LiAuS (space group Cmme); r2SCAN+rVV10; formation energy -0.77 eV atom⁻¹
MgNi2O4 (space group Imma); r2SCAN+U; maximal altermagnetic spin-splitting energy 0.53 eV; mean altermagnetic spin-splitting energy ⟨ΔE⟩ 0.062 eV; stabilization energy of the best altermagnetic state over the best non-altermagnetic state 27.4 meV per magnetic atom
KPt₄Cu (space group #187); DFT-r2SCAN; mean atomic volume 18.0 Å^3/atom
chromic arsenate (CrAsO₄) (space group #8); r2SCAN+U (remark: the magnetic order is undecided); maximum atomic magnetic moment μ_max 2.31 μ_B; μ_0M_s 0.20 T; E(lowest non-FM order) − E(FM) -24 meV per magnetic atom
SrPtSi₃ (space group #107); DFT-PBE; formation energy -0.66 eV atom⁻¹
CuGaO₃ (space group #12); r2SCAN+rVV10; maximum atomic magnetic moment μ_max 1.04 μ_B; μ_0M_s 0.00 T; E(lowest non-FM order) − E(FM) -15 meV per magnetic atom
Rb₂CuMnCl₆ (space group #139); r2SCAN+U+rVV10; calculated density 3.45 g cm⁻³; energy relative to competing phases 3 meV/atom; density of states at the Fermi level 0.03 per eV per atom
RbLiAl2Se4 (space group P21/m); HSEsol; total magnetic moment per atom 0.00 μB/atom